Computed values

With TASK on r²SCAN geometries, we obtain for ZnO (P63mc) with V on 1.39% of the Zn sites (5.9×10²⁰ cm⁻³) (periodic array of neutral dopants, at the undoped r2SCAN lattice, no spin-orbit coupling) (remark: not checked against measurements) an electron Fermi energy (E<sub>F</sub> − E<sub>c</sub>) from the unperturbed host band structure at the same carrier concentration of 0.789 eV and a density of states at the Fermi energy for a rigid-band model of the pristine host with equal electron density of 1.4e+21 per eV per cm³.